First-principles data

w-BN (P63mc), at 4 GPa / PBEsol / bulk modulus K 402 GPa [experiment: BN (wurtzite, P63mc) at ambient pressure: bulk modulus 390 GPa (angle-dispersive XRD)]
rhombohedral NaSe₂Y (R3̄m), under biaxial strain of -1.6% in the (0001) plane / revPBE / calculated energy gap 1.9 eV
trigonal Li₂N₂Zr (P3̄m1), under biaxial strain of -1.6% in the (0001) plane / LDA / electron effective mass m* 0.61 m_e
NbTiMo2 (Fm-3m) / LDA / mean atomic volume 15 Å³/atom
B3 AlP, under biaxial strain of +3% in the (001) plane / PBE / mean atomic volume 22 Å³/atom
tetragonal Au₂BaS₂ (I4/mmm) / PBEsol / lowest zone-center optical phonon frequency (negative if imaginary) -118.7 cm^-1
rutile SnO2 (P42/mnm), +3% biaxial strain in the (001) plane, other dimensions held / mBJ / harmonic mean of the directional hole effective masses 1.909 m_e
trigonal Al₂C₂TiW₃ (P3m1) / revPBE / formation energy -0.2 eV per atom
rhombohedral N₃NbTa₂ (R32), under biaxial strain of +2.4% in the (0001) plane / PBEsol / lowest zone-center optical phonon frequency (negative if imaginary) 200.1 cm^-1
cubic In₄P₃Sb (P4̄3m) / MS2 / mean atomic volume 28 Å³/atom
cubic Cd₃Te₄Zn (P4̄3m) / Stillinger-Weber (force field) / mean atomic volume 33 Å³/atom
tetragonal AlInP₂ (P4̄m2), +0.8% uniaxial strain parallel to [110] / PBEsol / mean atomic volume 23 Å³/atom
trigonal AlBPSb (P3m1) / PET-MAD-S 1.6 (machine-learned potential) / bulk modulus K 86 GPa
trigonal CHfMoO (P3m1) / r2SCAN / formation energy -1.1 eV per atom
AlB2-type B₂Y / PBEsol / electronic DOS in a window of about ±0.4 eV centered on the Fermi energy 0.344 states/eV per atom / Voigt–Reuss–Hill shear modulus 160.3 GPa / isotropic Young's modulus in the Voigt–Reuss–Hill (VRH) scheme 367.3 GPa / second-order elastic constant C11 381.3 GPa / second-order elastic constant C12 47.55 GPa / second-order elastic constant C13 87.20 GPa
trigonal Au₃CsS₂ (P3̄m1) / HSE06@PBE / calculated min. direct gap 2.895 eV